First-principles data

compound; symmetry; system; method; density of states within about 0.4 eV of the Fermi level [states/eV per atom]
Ti4RuNi3; P4/mmm, no. 123; Pt on the Ni site (Pt_Ni) (site 2 of 3), substituted fraction x = 1/12; PBEsol; 1.181
Pd13Pt2Au18; P1, no. 1; middle dopant pair; GAM; 0.636